## intermediate in the aqueous cleavage of the Si-Si bond of Si(OSiH3)(SiH3)2-SiH3 (a cluster model of silicon under its native oxide) by HF, 3 further explicit waters, etchant at 1 mol/L, associative path; at this point: adduct
ωB97M-V/SMD//B3LYP-D4 results
Si-Si WBO (bond to leaving group): 0.95
central Si atomic charge (IAO): 0.57 e
q_IAO(leaving Si): 0.36 e
Wiberg bond index (WBI) for the new Si-F bond: 0.36

## first intermediate in the aqueous cleavage of the Si-Si bond of Si(OH)2-Si on an edge of a ten-atom cage cut from silicon and capped with H, as on a (100) face (a cluster model of silicon) by F⁻, 3 further explicit waters, etchant at 1 mol/L, associative path; at this point: adduct
ωB97M-V/SMD//B3LYP-D4 results
Si-Si WBO (bond to leaving group): 0.75
central Si atomic charge (IAO): 1.27 e
q_IAO(leaving Si): -0.11 e
Wiberg bond index (WBI) for the new Si-F bond: 0.41

## second transition state in the aqueous cleavage of the Si-Si bond of Si(OSiH3)(SiH3)(OH)-SiH3 (a cluster model of silicon with oxygen) by HF2⁻, 3 further explicit waters, etchant at 1 mol/L, associative path; at this point: Si-Si breaks
ωB97M-V/SMD//B3LYP-D4 results
Si-Si WBO (bond to leaving group): 0.17
central Si atomic charge (IAO): 1.50 e
q_IAO(leaving Si): -0.27 e

## the first intermediate in the aqueous cleavage of the Si-Si bond of Si(OSiH3)3-SiH3 (a cluster model of silicon under its native oxide) by OH⁻, 3 further explicit waters, etchant at 1 mol/L, associative path; at this point: adduct
ωB97M-V/SMD//B3LYP-D4 results
Si-Si WBO (bond to leaving group): 0.86
central Si atomic charge (IAO): 1.51 e
q_IAO(leaving Si): 0.26 e

## first intermediate in the aqueous cleavage of the Si-Si bond of SiH3-SiH3 (a cluster model of silicon) by F⁻, 3 further explicit waters, etchant at 1 mol/L, associative path; at this point: adduct
ωB97M-V/SMD//B3LYP-D4 results
Si-Si WBO (bond to leaving group): 0.98
central Si atomic charge (IAO): 0.56 e
q_IAO(leaving Si): 0.32 e
Wiberg bond index (WBI) for the new Si-F bond: 0.27

## second transition state in the aqueous oxidation of the Si-Si bond of Si(SiH3)(OH)2-SiH3 (a cluster model of silicon) by H2O2 with NH3, 3 further explicit waters, etchant at 1 mol/L, its parts already together, multistep oxidation; at this point: Si-O forms, Si-Si breaks, O-O breaks and H transfer
ωB97M-V/SMD//B3LYP-D4 results
Si-Si WBO (bond to leaving group): 0.68
central Si atomic charge (IAO): 1.22 e
q_IAO(leaving Si): 0.25 e

## the third transition state in the aqueous cleavage of the Si-Si bond of SiF-Si at a corner of a ten-atom cage cut from silicon and capped with H, as on a (111) face (a cluster model of silicon) by HF, 3 further explicit waters, etchant at 1 mol/L, associative path; at this point: H transfer
ωB97M-V/SMD//B3LYP-D4 results
Si-Si WBO (bond to leaving group): 0.04
central Si atomic charge (IAO): 1.13 e
q_IAO(leaving Si): -0.29 e

## first intermediate in the aqueous cleavage of the Si-Si bond of SiH2(OH)-Si(SiH3)3 (a cluster model of silicon) by HF2⁻, 3 further explicit waters, etchant at 1 mol/L, associative path; at this point: adduct
ωB97M-V/SMD//B3LYP-D4 results
Si-Si WBO (bond to leaving group): 0.90
central Si atomic charge (IAO): 0.96 e
q_IAO(leaving Si): -0.24 e
Wiberg bond index (WBI) for the new Si-F bond: 0.37

## first transition state in the aqueous cleavage of the Si-Si bond of Si(OH)-Si under the dimer of a nine-atom cage cut from Si(100) and capped with H (a cluster model of silicon) by F⁻, 3 further explicit waters, etchant at 1 mol/L, associative path; at this point: Si-F forms
ωB97M-V/SMD//B3LYP-D4 results
Si-Si WBO (bond to leaving group): 0.85
central Si atomic charge (IAO): 0.72 e
q_IAO(leaving Si): 0.10 e
WBI(Si–F, forming): 0.20

## intermediate in the aqueous cleavage of the Si-Si bond of Si(OH)3-SiH3 (a cluster model of silicon) by HF2⁻, 3 further explicit waters, etchant at 1 mol/L, associative path; at this point: adduct
ωB97M-V/SMD//B3LYP-D4 results
Si-Si WBO (bond to leaving group): 0.87
central Si atomic charge (IAO): 1.56 e
q_IAO(leaving Si): 0.27 e
Wiberg bond index (WBI) for the new Si-F bond: 0.43

## the intermediate in the aqueous cleavage of the Si-Si bond of Si(OH)F2-SiH3 (a cluster model of silicon) by OH⁻, 3 further explicit waters, etchant at 1 mol/L, associative path; at this point: adduct
ωB97M-V/SMD//B3LYP-D4 results
Si-Si WBO (bond to leaving group): 0.87
central Si atomic charge (IAO): 1.60 e
q_IAO(leaving Si): 0.27 e

## second transition state in the aqueous oxidation of the Si-Si bond of Si(SiH3)F2-SiH3 (a cluster model of silicon) by H2O2 with HF, 3 further explicit waters, etchant at 1 mol/L, its parts already together, multistep oxidation; at this point: Si-O forms, Si-Si breaks, O-O breaks and H transfer
ωB97M-V/SMD//B3LYP-D4 results
Si-Si WBO (bond to leaving group): 0.71
central Si atomic charge (IAO): 1.28 e
q_IAO(leaving Si): 0.26 e

## second transition state in the aqueous oxidation of the Si-Si bond of SiH(OH)-SiH2 in the ring SiH(OH)(SiH2)4 (a cluster model of amorphous silicon) by H2O2, 3 further explicit waters, etchant at 1 mol/L, multistep oxidation; at this point: Si-O forms, Si-Si breaks, O-O breaks and H transfer
ωB97M-V/SMD//B3LYP-D4 results
Si-Si WBO (bond to leaving group): 0.68
central Si atomic charge (IAO): 0.85 e
q_IAO(leaving Si): 0.16 e

## the intermediate in the aqueous oxidation of the Si-Si bond of Si(SiH3)(SnH3)(OH)-SiH3 (a cluster model of SiGeSn) by HO2⁻, 3 further explicit waters, etchant at 1 mol/L, multistep oxidation; at this point: with the bond whole
ωB97M-V/SMD//B3LYP-D4 results
Si-Si WBO (bond to leaving group): 0.93
central Si atomic charge (IAO): 0.41 e
q_IAO(leaving Si): 0.48 e

## the second transition state in the aqueous oxidation of the Si-Si bond of SiH-Si at a corner of a ten-atom cage cut from silicon and capped with H, as on a (111) face (a cluster model of silicon) by HO2⁻, 3 further explicit waters, etchant at 1 mol/L, multistep oxidation; at this point: Si-O forms, Si-Si breaks and O-O breaks
ωB97M-V/SMD//B3LYP-D4 results
Si-Si WBO (bond to leaving group): 0.60
central Si atomic charge (IAO): -0.06 e
q_IAO(leaving Si): 0.62 e
WBI(Si–O, forming): 0.14

## second transition state in the aqueous oxidation of the Si-Si bond of SiH(GeH3)2-SiH3 (a cluster model of SiGe) by HO2⁻, 3 further explicit waters, etchant at 1 mol/L, multistep oxidation; at this point: Si-O forms, Si-Si breaks and O-O breaks
ωB97M-V/SMD//B3LYP-D4 results
Si-Si WBO (bond to leaving group): 0.68
central Si atomic charge (IAO): 0.08 e
q_IAO(leaving Si): 0.67 e
WBI(Si–O, forming): 0.18

## first intermediate in the aqueous cleavage of the Si-Si bond of SiH(SiH3)2-SiH3 (a cluster model of silicon) by NH2O⁻, 3 further explicit waters, etchant at 1 mol/L, associative path; at this point: adduct
ωB97M-V/SMD//B3LYP-D4 results
Si-Si WBO (bond to leaving group): 0.77
central Si atomic charge (IAO): 0.32 e
q_IAO(leaving Si): 0.17 e
Wiberg bond index (WBI) for the new Si-O bond: 0.35

## first transition state in the aqueous oxidation of the Si-Si bond of Si(OH)2F-SiH3 (a cluster model of silicon) by H2O2, 3 further explicit waters, etchant at 1 mol/L, multistep oxidation; at this point: Si-O forms and H transfer
ωB97M-V/SMD//B3LYP-D4 results
Si-Si WBO (bond to leaving group): 0.89
central Si atomic charge (IAO): 1.54 e
q_IAO(leaving Si): 0.30 e
WBI(Si–O, forming): 0.35

## first intermediate in the aqueous cleavage of the Si-Si bond of SiH(OH)-Si on an edge of a ten-atom cage cut from silicon and capped with H, as on a (100) face (a cluster model of silicon) by F⁻, 3 further explicit waters, etchant at 1 mol/L, associative path; at this point: adduct
ωB97M-V/SMD//B3LYP-D4 results
Si-Si WBO (bond to leaving group): 0.75
central Si atomic charge (IAO): 0.97 e
q_IAO(leaving Si): -0.11 e
Wiberg bond index (WBI) for the new Si-F bond: 0.37

## the intermediate in the aqueous cleavage of the Si-Si bond of SiH2(OH)-SiH2F (a cluster model of silicon) by water, 3 further explicit waters, in pure water, associative path; at this point: adduct
ωB97M-V/SMD//B3LYP-D4 results
Si-Si WBO (bond to leaving group): 0.94
central Si atomic charge (IAO): 0.97 e
q_IAO(leaving Si): 0.72 e

## the first transition state in the aqueous oxidation of the Si-Si bond of SiF3-SiH3 (a cluster model of silicon) by H2O2, 3 further explicit waters, etchant at 1 mol/L, multistep oxidation; at this point: Si-O forms
ωB97M-V/SMD//B3LYP-D4 results
Si-Si WBO (bond to leaving group): 0.92
central Si atomic charge (IAO): 1.64 e
q_IAO(leaving Si): 0.34 e
WBI(Si–O, forming): 0.22

## first transition state in the aqueous cleavage of the Si-Si bond of Si(SiH3)(OH)2-SiH3 (a cluster model of silicon) by NH3, 3 further explicit waters, etchant at 1 mol/L, associative path; at this point: Si-N forms
ωB97M-V/SMD//B3LYP-D4 results
Si-Si WBO (bond to leaving group): 0.93
central Si atomic charge (IAO): 1.06 e
q_IAO(leaving Si): 0.33 e
WBI(Si–N, forming): 0.19

## transition state in the aqueous oxidation of the Si-Si bond of Si(SiH3)(SnH3)(OH)-SiH3 (a cluster model of SiGeSn) by H2O2, 3 further explicit waters, etchant at 1 mol/L, one-step oxidation; at this point: 2 Si-O bonds form, Si-Si breaks, O-O breaks and 4 H transfers
ωB97M-V/SMD//B3LYP-D4 results
remark: probably too high, as this functional overestimates saddles with a long O-O bond
Si-Si WBO (bond to leaving group): 0.70
central Si atomic charge (IAO): 0.52 e
q_IAO(leaving Si): 0.51 e
WBI(Si–O, forming): 0.16

## intermediate in the aqueous oxidation of the Si-Si bond of SiH2(SiH3)-SiH3 (a cluster model of silicon) by HO2⁻, 3 further explicit waters, etchant at 1 mol/L, multistep oxidation; at this point: with the bond whole
ωB97M-V/SMD//B3LYP-D4 results
Si-Si WBO (bond to leaving group): 0.93
central Si atomic charge (IAO): 0.14 e
q_IAO(leaving Si): 0.53 e

## transition state in the aqueous oxidation of the Si-Si bond of Si(SiH3)2(OH)-SiH3 (a cluster model of silicon) by HOCl, 3 further explicit waters, etchant at 1 mol/L, one-step oxidation; at this point: 2 Si-O bonds form, Si-Si breaks, O-Cl breaks and 2 H transfers
ωB97M-V/SMD//B3LYP-D4 results
Si-Si WBO (bond to leaving group): 0.88
central Si atomic charge (IAO): 0.69 e
q_IAO(leaving Si): 0.31 e
WBI(Si–O, forming): 0.38

## the first transition state in the aqueous cleavage of the Si-Si bond of Si(SiH3)2(OH)-SiH3 (a cluster model of silicon) by HF2⁻, 3 further explicit waters, etchant at 1 mol/L, associative path; at this point: Si-F forms
ωB97M-V/SMD//B3LYP-D4 results
Si-Si WBO (bond to leaving group): 0.89
central Si atomic charge (IAO): 0.61 e
q_IAO(leaving Si): 0.27 e
WBI(Si–F, forming): 0.17

## first intermediate in the aqueous cleavage of the Si-Si bond of Si(SiH3)(OH)2-SiH3 (a cluster model of silicon) by OH⁻ with N(CH3)4⁺, 3 further explicit waters, etchant at 1 mol/L, its parts already together, associative path; at this point: adduct
ωB97M-V/SMD//B3LYP-D4 results
Si-Si WBO (bond to leaving group): 0.89
central Si atomic charge (IAO): 1.12 e
q_IAO(leaving Si): 0.27 e

## first transition state in the aqueous cleavage of the Si-Si bond of SiH-Si at a corner of a ten-atom cage cut from silicon and capped with H, as on a (111) face (a cluster model of silicon) by OH⁻, 3 further explicit waters, etchant at 1 mol/L, direct path with no adduct; at this point: Si-O forms, Si-Si breaks and H transfer
ωB97M-V/SMD//B3LYP-D4 results
Si-Si WBO (bond to leaving group): 0.81
central Si atomic charge (IAO): 0.27 e
q_IAO(leaving Si): 0.08 e
WBI(Si–O, forming): 0.22

## first intermediate in the aqueous cleavage of the Si-Si bond of SiH2(OH)-SiH3 (a cluster model of silicon) by HF2⁻, 3 further explicit waters, etchant at 1 mol/L, associative path; at this point: adduct
ωB97M-V/SMD//B3LYP-D4 results
Si-Si WBO (bond to leaving group): 0.95
central Si atomic charge (IAO): 0.92 e
q_IAO(leaving Si): 0.31 e
Wiberg bond index (WBI) for the new Si-F bond: 0.41

## second transition state in the aqueous cleavage of the Si-Si bond of Si(OH)3-SiH3 (a cluster model of silicon) by HF2⁻, 6 further explicit waters, etchant at 1 mol/L, associative path; at this point: Si-Si breaks and 2 H transfers
ωB97M-V/SMD//B3LYP-D4 results
Si-Si WBO (bond to leaving group): 0.23
central Si atomic charge (IAO): 1.91 e
q_IAO(leaving Si): -0.26 e

## second transition state in the aqueous cleavage of the Si-Si bond of SiF3-SiH3 (a cluster model of silicon) by OH⁻, 3 further explicit waters, etchant at 1 mol/L, associative path; at this point: 2 H transfers
ωB97M-V/SMD//B3LYP-D4 results
Si-Si WBO (bond to leaving group): 0.90
central Si atomic charge (IAO): 1.65 e
q_IAO(leaving Si): 0.29 e

## the first transition state in the aqueous oxidation of the Si-Si bond of Si(SiH3)3-SiH3 (a cluster model of silicon) by H2O2, 3 further explicit waters, etchant at 1 mol/L, multistep oxidation; at this point: Si-O forms and 2 H transfers
ωB97M-V/SMD//B3LYP-D4 results
Si-Si WBO (bond to leaving group): 0.94
central Si atomic charge (IAO): -0.20 e
q_IAO(leaving Si): 0.53 e